First-principles data

Task: estimate the HISS result for O interstitial near SiO2 on both polar faces of GaN (interface 1: Ga-face GaN(0001)/SiO2, 0.1 Å into GaN, coordination: 2 Si (q = 0), 2 Ga (q = -2)) (remark: one site in one model; shallow levels aren't counted; the defect moves or rebonds away from this site).
Answer: most stable defect charge state with the Fermi energy at the valence-band maximum of GaN 0.00 e and q (E_F at GaN CBM) -2 e